First-principles data

Formula, Case, Method, Remark, Result
superlattice of alternating (001) layers of perovskite SrTiO₃ and SrZrO₃, "2 and 2 cation planes in turn, stress-free, space group Pmc21", LDA, not checked against measurements, computed band gap 2.60 eV
a (001) superlattice of anatase TiO2 and SnO2, "2 and 1 cation planes in turn, stress-free, space group I41/amd", HSE06 on r²SCAN+rVV10 geometries, not checked against measurements, computed band gap 3.75 eV
Pca2₁ Hf₀.₅Zr₀.₅O₂, "Hf₁₆Zr₁₆O₆₄ SQS supercell, one configuration, matched to the polar phase's (011) plane at -3% biaxial strain, own lowest-energy orientation", HSE06 on r²SCAN+rVV10 geometries, not checked against measurements, computed band gap 5.65 eV
bilayer of GaSe-type GaInSe2 (Se-In-Ga-Se from the bottom) on GaSe-type GaInSe2 (Se-Ga-In-Se from the bottom) in AbbA CbbC stacking, "sites labeled bottom to top, uppercase for anions and lowercase for cations", HSE06 on r²SCAN+rVV10 geometries, not checked against measurements, computed band gap 1.93 eV
polar orthorhombic (Pca21) HfO₂ with C on 1.56% of the anion sites and compensating vacancies on 1.56% of the O sites, Hf₃₂CO₆₂ cell at its equilibrium lattice parameters, HSE06, not checked against measurements, computed band gap (counting any defect levels) 3.88 eV
"Hf₀.₅Zr₀.₅O₂:(Sc,Mo) in the polar Pca2₁ phase, on 12.5% and 6.25% of cation sites respectively", "σ = 0, Hf₁₃Zr₁₃Sc₄Mo₂O₆₄ SQS (one configuration), lowest path found for P reversal of 32 f.u., no constraint on the path", HSE06 on r²SCAN+rVV10 geometries, -, computed band gap (at the transition state) 3.36 eV
Ruddlesden-Popper Sr5Ti4O13 with 1 Hf for Ti in 2 formula units, "stress-free, space group C2", DD-PBE0 on r²SCAN+rVV10 geometries, not checked against measurements, computed band gap 3.46 eV
"HfO₂ in the monoclinic P21/c structure, Sr content 3.12% of cation sites, oxygen-vacancy content 1.56% compensating and 1.56% uncompensated, per oxygen site", "0 GPa, Hf₃₁SrO₆₂ quasirandom supercell, single configuration", HSE06 on r²SCAN+rVV10 geometries, not checked against measurements, computed band gap (counting any defect levels) 2.00 eV
a bilayer of GaSe-type Ga2SeTe (Se-Ga-Ga-Te from the bottom) on ZrSe2 in AbC BccB stacking, "sites lettered from the bottom, anions in capitals, strained to a common lattice", HSE06 on r²SCAN+rVV10 geometries, not checked against measurements, computed band gap 0.69 eV
antimony- and nitrogen-doped TiO₂ of the α-PbO₂ type (1 Sb in place of titanium and 1 N in place of oxygen in 16 formula units), "energetically preferred among sampled configurations, mechanically free, P1 structure", HSE06 on r²SCAN+rVV10 geometries, not checked against measurements; the α-PbO2-type cell's phonons weren't tested, computed band gap 3.27 eV
P-stacked heterobilayer of GaSe-structured AlSe over SnS₂ with the AbC AbbA stacking sequence, "stacking listed bottom to top, anions in uppercase, layers strained to a common in-plane lattice constant", HSE06 on r²SCAN+rVV10 geometries, not checked against measurements, computed band gap 1.38 eV
monoclinic (P21/c) ZrO2 with Ga on 12.5% of the cation sites and compensating vacancies on 3.12% of the O sites, "clamped to the polar phase's (111) plane at -2% biaxial strain, in its own lowest orientation, one quasi-random Zr28Ga4O62 cell", HSE06 on r²SCAN+rVV10 geometries, not checked against measurements; the monoclinic phase is strongly distorted, computed band gap (counting any defect levels) 5.24 eV
"europium-doped HfO₂, antipolar orthorhombic phase (Pbca), 12.5% of cation sites doped, 3.12% of oxygen sites vacant as compensation", "0 GPa, Hf₂₈Eu₄O₆₂ quasirandom supercell, single configuration", r2SCAN, not checked against measurements; 4f levels left out, computed band gap (counting any defect levels) 4.33 eV
"magnesium-doped Hf₀.₅Zr₀.₅O₂, antipolar orthorhombic phase (Pbca), 6.25% of cation sites doped, 3.12% of oxygen sites vacant as compensation", "Hf₁₅Zr₁₅Mg₂O₆₂ SQS supercell, one configuration, matched to the polar phase's (001) plane at -2% biaxial strain, own lowest-energy orientation", HSE06 on r²SCAN+rVV10 geometries, not checked against measurements, computed band gap (counting any defect levels) 5.32 eV
bilayer of GaSe-type GaInSe2 (Se-Ga-In-Se from the bottom) on ZrSe2 in AbC AccA stacking, "stacking listed bottom to top, anions in uppercase, layers strained to a common in-plane lattice constant", optB86b-vdW, not checked against measurements, computed band gap 0.57 eV
polar Pca2₁ HfO₂ containing Sr on 6.25% of cation sites together with compensating O-site vacancies on 3.12% of O sites, "(111) film, +2% biaxial strain, Hf₃₀Sr₂O₆₂ SQS cell, homogeneous polarization switching via Pbcm with O crossing the cation planes", HSE06 on r²SCAN+rVV10 geometries, the polar phase is strongly distorted, computed band gap (at the transition state) 5.02 eV
rock salt Zn0.67Mg0.33O with S on 2.08% of the anion sites, "stress-free, one quasi-random Zn32Mg16O47S cell", HSE06 on r²SCAN+rVV10 geometries, this method missed its lab check, computed band gap (counting any defect levels) 3.25 eV
monoclinic (P21/c) HfO2 with Tm on 6.25% of the cation sites and compensating vacancies on 1.56% of the O sites, "stress-free, one quasi-random Hf30Tm2O63 cell", HSE06 on r²SCAN+rVV10 geometries, not checked against measurements; 4f levels left out, computed band gap (counting any defect levels) 5.13 eV
polar orthorhombic (Pca21) Hf0.5Zr0.5O2 with Ba on 6.25% of the cation sites and Nb on 12.5% of the cation sites, "stress-free, one quasi-random Hf13Zr13Nb4Ba2O64 cell", HSE06, not checked against measurements, computed band gap (counting any defect levels) 4.15 eV
wurtzite AlN with Y on 8.33% of the cation sites, "(0001) film at -1% biaxial strain, one quasi-random Al44Y4N48 cell, uniform polarization reversal through the layered hexagonal structure", HSE06 on r²SCAN+rVV10 geometries, -, computed band gap (at the transition state) 3.85 eV
B1-phase GaN with Cr occupying 4.17% of cation sites, "0 GPa, Ga₄₆Cr₂N₄₈ quasirandom supercell, single configuration", LDA, the same calculation in HSE06 missed its lab check, computed band gap (counting any defect levels) 0.00 eV
"polar orthorhombic (Pca21) HfO2 with Ca on 3.12% of the cation sites, compensating vacancies on 1.56% of the O sites and uncompensated vacancies on 3.12% of the O sites", "stress-free, one quasi-random Hf31CaO61 cell, uniform polarization reversal through the tetragonal structure", HSE06 on r²SCAN+rVV10 geometries, -, computed band gap (at the transition state) 2.46 eV
monolayer of NbOF₂ isostructural with NbOI₂, relaxed from a polar initial structure, PBEsol, not checked against measurements; another form is lower than the polar one, computed band gap 0.24 eV
bilayer of BiTeCl (Te-Bi-Cl from the bottom) on BiTeCl (Cl-Bi-Te from the bottom) in AcB AcB stacking, "sites labeled bottom to top, uppercase for anions and lowercase for cations", HSE06 on r²SCAN+rVV10 geometries, not checked against measurements, computed band gap 1.83 eV
Be-doped wurtzite ZnO with Be on 8.33% of cation sites, "+3% biaxially strained (0001) film, disorder represented by a single Zn₄₄Be₄O₄₈ SQS, concerted polarization flip through the flat-layered hexagonal structure", HSE06 on r²SCAN+rVV10 geometries, -, computed band gap (at the transition state) 3.03 eV
polar Pca2₁ HfO₂ containing La on 12.5% of cation sites together with compensating O-site vacancies on 3.12% of O sites, "Hf₂₈La₄O₆₂ SQS supercell, one configuration, matched to the polar phase's (111) plane at +2% biaxial strain, own lowest-energy orientation", HSE06 on r²SCAN+rVV10 geometries, not checked against measurements; the best-oriented polar phase is strongly distorted, computed band gap (counting any defect levels) 5.62 eV
"lanthanum and tungsten co-doped ZrO₂, monoclinic P21/c polymorph, 12.5% and 6.25% of cation sites respectively", "0 GPa, Zr₂₆La₄W₂O₆₄ quasirandom supercell, single configuration", HSE06 on r²SCAN+rVV10 geometries, not checked against measurements; the monoclinic phase is strongly distorted, computed band gap (counting any defect levels) 4.22 eV
polar Pca2₁ HfO₂ containing Ba on 6.25% of cation sites together with compensating O-site vacancies on 3.12% of O sites, "Hf₃₀Ba₂O₆₂ SQS supercell, one configuration, matched to the polar phase's (111) plane at 0% biaxial strain, own lowest-energy orientation", HSE06 on r²SCAN+rVV10 geometries, not checked against measurements, computed band gap (counting any defect levels) 5.44 eV
antipolar orthorhombic (Pbca) HfO2 with La on 6.25% of the cation sites and compensating vacancies on 1.56% of the O sites, "clamped to the polar phase's (001) plane at +1% biaxial strain, in its own lowest orientation, one quasi-random Hf30La2O63 cell", PBEsol, not checked against measurements, computed band gap (counting any defect levels) 3.67 eV
polar orthorhombic (Pca21) HfO2 with Mg on 3.12% of the cation sites and W on 3.12% of the cation sites, "stress-free, one quasi-random Hf30MgWO64 cell", HSE06 on r²SCAN+rVV10 geometries, not checked against measurements, computed band gap (counting any defect levels) 3.78 eV
Li/Al co-substituted wurtzite ZnO with cation-site fractions of 25% Li and 25% Al, "0 GPa, Zn₂₄Li₁₂Al₁₂O₄₈ quasirandom supercell, single configuration", HSE06 on r²SCAN+rVV10 geometries, this method missed its lab check, computed band gap (counting any defect levels) 2.78 eV
Gd-doped wurtzite GaN with Gd on 33.3% of cation sites, "-2% biaxially strained (0001) film, disorder represented by a single Ga₃₂Gd₁₆N₄₈ SQS, concerted polarization flip through the flat-layered hexagonal structure", HSE06 on r²SCAN+rVV10 geometries, 4f levels left out, computed band gap (at the transition state) 2.12 eV